Calculated properties

formula & symmetry & method & net magnetic moment μ [μ_B/atom] \\
\hline
monoclinic NpBi2Na3Te6 & C2/m & r²SCAN+rVV10 & 0.00 \\
monoclinic PuCsGeTe3 & P2_1/m & r²SCAN+rVV10 & 0.83 \\
rhombohedral Ni5P6TeO24 & R3 & r²SCAN+U & 0.00 \\
trigonal Ti3SBr4Cl3 & P3 & r²SCAN+U+rVV10 & 0.27 \\
ScCo2P2 & P-3m1 & r2SCAN meta-GGA & 0.00 \\
rhombohedral GaInAg2La4 & R-3m & r2SCAN meta-GGA & 0.08 \\
triclinic CuAl(SO4)2Cl·14H2O & P-1 & r²SCAN+rVV10 & 0.02 \\
monoclinic OsAgTlCl6 & C2 & r²SCAN+rVV10 & 0.00 \\